wurtzite GaN (space group P63mc), interstitial Ti, charge +1, spin 3/2, about C3v symmetry, nucleus: Ga with 4 N at 1.92 to 1.95 Å, 4.08 Å from the atom with the most spin, mean of 3 alike
functional: r2SCAN on HSE06 geometries
remark: the ground state is unsure; the isotropic part lacks core polarization; in a test radical the isotropic part was over 25% off the all-electron value
⁶⁹Ga isotropic hyperfine coupling: -3.31 MHz
anisotropic part (A∥ − a_iso)/2 of the ⁶⁹Ga hyperfine interaction: -0.58 MHz

monoclinic Ga2O3, Cr atom occupying a Ga lattice site, charge +2, spin 1/2, on the Ga site with 4 O at a mean 1.84 Å, about Cs symmetry, nucleus: Ga with 4 O at 1.82 to 1.92 Å, 3.06 Å from the atom with the most spin, mean of 2 alike
functional: DD-PBE0 on HSE06 geometries
remark: the isotropic part lacks core polarization
⁶⁹Ga isotropic hyperfine coupling: 36.8 MHz
anisotropic part (A∥ − a_iso)/2 of the ⁶⁹Ga hyperfine interaction: 3.25 MHz